Calculated properties

all-amorphous HfO2-on-InGa3Zn2O8 stack, Hf atom (bonded to 8 O at 1.99 to 2.40 Å; 3.2 Å from the defect's centre; 2.9 Å into the amorphous HfO2 from the interface) at an O vacancy with added N (charge +4; spin moment 1 μB; 0.3 Å into the amorphous HfO2 from the interface) in a stack | PBEsol ΔSCF on HSE06 geometries (remark: atoms' shifts narrowly missed their lab check; one small model of the interface; includes a wider rearrangement of the stack; atoms move off their sites; the frozen core made Hf's shifts 21% too large in test molecules) | Hf 4f initial-state shift with respect to the average binding energy in the interior of the amorphous HfO2 without the defect 0.46 eV | core-hole relaxation contribution to the Hf 4f chemical shift vs. the defect-free a-HfO2 interior average -0.08 eV